First-principles data

adsorbate-free Ru(0001) surface, ordered monolayer of the thiol C6H6S (R-SH → RS* + ½ H2, R = phenyl) by r2SCAN+rVV10 on rev-vdW-DF2 geometries (remark: not checked against measurements; a small difference, which magnifies errors; at one density or more, a ring has leant over, and binds through its carbons) => ΔE per added molecule (3.17 → 3.97 molecules/nm², ΔE < 0 favorable) -2.0 eV, ΔE per added molecule (3.97 → 4.54 molecules/nm², ΔE < 0 favorable) -1.7 eV
h-boron nitride in P63/mmc, hexagonal, Al incorporated on the B sublattice paired with C incorporated on the B sublattice, q = +1, C1, experimental lattice constants by HSE06 => mean C–N distance (defect C to 2 N neighbours) 1.347 angstrom
CF2* on rutile GeO2(110) fluorinated with 5.6 on-top and 5.6 bridging F per nm², coverage 0.93 per nm², reacted: CF3 (with F from the surface, on Ge) by ωB97M-V//r2SCAN+rVV10 (remark: not checked against measurements; depends on the slab's thickness; other products may be lower) => ΔE_ads, reactive, from the gas phase (exothermic < 0) -1.12 eV
monoclinic HfO2(-111) hydroxylated to 2.3 bridged and 2.3 terminal OH groups/nm², C atom (bonded to 3 H and N; one of 8 alike) of intact adsorbed Sn(NMe2)4, surface coverage 0.76 nm⁻² by HSE06 ΔSCF on r2SCAN+rVV10 geometries (remark: not checked against measurements; at best metastable, as a reacted form is lower) => C 1s CLS w.r.t. C coordinated to 3 H and 1 N in a free Sn(NMe2)4 molecule -0.55 eV
diffusion of the pair of substitutional Sn and a vacancy on Si sites along the coincidence interface of tetragonal MoSi2(110) with Ti-terminated TiN(111), near-coincidence 4:9 cell, rotated through 0.1°, TiN layer under 0.9% and 0.6% in-plane strain by RPBE (remark: the same calculation in r2SCAN missed its lab check; an idealized interface; may be too low, as the bulk's cell is small) => E_seg relative to the same defect in bulk MoSi2 (negative = bound) -1.60 eV
amorphous ternary oxide containing gallium and zinc in a mole ratio of 2 to 1, Zn atom (bonded to 4 O; to 5 O without the defect; 2.37 Å from the defect) at an O vacancy (charge +2; the missing O was bonded to 2 Ga and 2 Zn; nearest metals Ga at 2.2 Å, Zn at 2.4 Å, Ga at 2.4 Å, Zn at 2.7 Å and Zn at 2.8 Å) by r2SCAN (remark: such values missed their lab check; a learned potential made the glass) => ⁶⁷Zn quadrupolar coupling constant C_Q -30.0 MHz, EFG asymmetry parameter η 0.32
a-In–Ga–Zn–O with cation ratio In:Ga:Zn = 2:3:1, Zn atom (bonded to 4 O; 2.91 Å from the defect) at an O vacancy holding one H (charge -1; as H on metal; the missing O was bonded to 2 In and 1 Ga; nearest metals In at 1.6 Å, Ga at 2.4 Å, In at 2.4 Å, Ga at 2.8 Å and Zn at 3.1 Å) by r2SCAN (remark: such values missed their lab check; a learned potential made the glass; metals trap two of the electrons, and in HSE06 such forms are almost never as stable as charge +1) => ⁶⁷Zn quadrupolar coupling constant C_Q 11.3 MHz, EFG asymmetry parameter η 0.28
clean Si(100)-p(2×2) with buckled dimers, band of the N-C stretch of CH3 bonded to N (mixed with the C-C stretch of CH3 bonded to C; the lower in wavenumber of 2 such; 3 modes per cell) at the reacting site after the step Hf(NEtMe)4 → Hf(NEtMe)3* + NEtMe*, cell area 1.2 nm² by rev-vdW-DF2 (remark: the product may have lower forms) => intensity-weighted mean harmonic frequency 972 cm-1
Si dangling bond (three C back-bonds) near the nitrided SiO2/4H-SiC(0001) and (000-1) interfaces, 0.7 Å into the 4H-SiC from interface 1, the Si face, (0001), of 4H-SiC against nitrided SiO2, total charge 0, reaction: Si• + H2S → Si-SH + H by RPBE (remark: one path at one site in one model; the bonds that change differ from those named; not checked against measurements) => relative energy of the initial state (zero: separated neutral dangling bond and H2S gas molecule) 1.58 eV
metathesis reaction IrH3F3 + BH3 → IrH4F2 + BH2F in the gas phase by PBE0-D3(BJ)//ωB97X-D3(BJ) (remark: not checked against measurements; a species has a lower, rearranged form; strong spin-orbit coupling is left out; a species is a high-lying quartet, not what would really form) => ΔrH(298 K) -158.9 kJ mol⁻¹
SiH2I on Si-terminated Mo3Si(110) with 3.7 preadsorbed PF3 per nm², surface cell area 1.35 nm² by optB88-vdW//rev-vdW-DF2 (remark: the same calculation in rev-vdW-DF2 missed its lab check on clean surfaces; an adsorbed state may be short-lived) => E_ads − E_ads(clean surface), positive if weaker 0.45 eV
clean Ge(100)-p(2×2) buckled-dimer surface after addition of 3.1 HCl per nm², recoil ejection of Cl from the surface, T = 0 K, cell area A = 1.28 nm², outward recoil ⊥ surface, outermost Cl bound to 1 surface Ge by RPBE on r2SCAN geometries (remark: the same calculation in r2SCAN missed its lab check on differences between elements' cohesive energies) => ΔE for removal of neutral Cl to infinity (all atoms frozen) 3.40 eV
beta-gallium(III) oxide, Be incorporated on the Ga sublattice paired with Ca incorporated on the Ga sublattice, q = 0, at one 6-coordinate Ga site and one 4-coordinate Ga site, point group C1 by HSE06 at r2SCAN's lattice => mean Be–O distance (defect Be to 2 O neighbours) 1.572 angstrom, bond length r(O–O) in the defect center 1.474 angstrom
rock-salt magnesia, N incorporated on the O sublattice paired with N incorporated on the O sublattice, charge -1, spin 1/2, about D2h symmetry, nucleus: O with 6 Mg at 2.07 to 2.11 Å, 3.02 Å from the atom with the most spin, mean of 4 alike by DD-PBE0 on HSE06 geometries => ¹⁷O Fermi contact term 1.14 MHz, A_dip(¹⁷O) (A∥ = A_iso + 2A_dip) -0.09 MHz, oxygen-17 quadrupole coupling constant (QCC) 0.41 MHz, Voronoi spin population of the atom -0.001 electrons
bare tungsten (110) substrate, band of the C-O stretch of O bonded to C and W (mixed with the antisymmetric deformation of CH3 bonded to C; the higher in wavenumber of 2 such; one mode per cell) at the reacting site after the step Ru(dmbd)(CO)3 → Ru(dmbd)(CO)2* + CO* (dmbd = 2,3-dimethylbutadiene), cell area 1.1 nm² by PBEsol (remark: the product may have lower forms) => ⟨d⟩ of the stretching bonds 1.263 angstrom
amorphous In-Ga oxide (In:Ga = 1:5), O atom (neighbours Ga at 1.85 Å (which has 4 O), Ga at 1.89 Å (4 O), In at 2.13 Å (5 O); 2.38 Å from the defect) at an O vacancy (charge +2; the missing O was bonded to 1 In and 2 Ga; nearest metals Ga at 1.9 Å, In at 2.2 Å, Ga at 2.3 Å, Ga at 3.2 Å and Ga at 3.3 Å) by LAK on r2SCAN geometries (remark: such values missed their lab check; a learned potential made the glass) => ¹⁷O quadrupole coupling C_Q (eQV_zz/h) 6.22 MHz, EFG asymmetry parameter η 0.21